- CoFe3Pt3 (space group #8): PBEsol formation energy -0.10 eV/atom